PbHf2N3 (R-3m); r²SCAN+rVV10, for the best-conducting or the mean polarisation; interband onset energy (interband ε₂ = 1, best-conducting or average polarisation) 0.46 eV; energy of the lowest-lying plasmon mode for the most conducting or the mean polarization 15.37 eV
trigonal HfBO (P-3m1); r²SCAN+rVV10, for the best-conducting or the mean polarisation; interband onset energy (interband ε₂ = 1, best-conducting or average polarisation) 1.13 eV; energy of the lowest-lying plasmon mode for the most conducting or the mean polarization 1.06 eV
orthorhombic PdSeS (P2$_{1}$2$_{1}$2$_{1}$); r²SCAN, for the best-conducting or the mean polarisation; interband onset energy (interband ε₂ = 1, best-conducting or average polarisation) 0.79 eV
trigonal Cd$_{3}$K$_{2}$BH$_{4}$ (P3); r²SCAN+rVV10, for the best-conducting or the mean polarisation; interband onset energy (interband ε₂ = 1, best-conducting or average polarisation) 1.24 eV; energy of the lowest-lying plasmon mode for the most conducting or the mean polarization 1.30 eV